| formula | symmetry | functional | strong-absorption onset (α = 10 μm⁻¹) [eV] | R at 589 nm [%] | real part of the complex refractive index at 589 nm | extinction coefficient k at 589 nm | real part of the complex refractive index at 193 nm | extinction coefficient k at 193 nm |
|---|---|---|---|---|---|---|---|---|
| Bi2LaO4Cl | P4/mmm | DFT-HSE06 | 4.199 | 15.53 | 2.301 | 0.000 | 2.769 | 1.256 |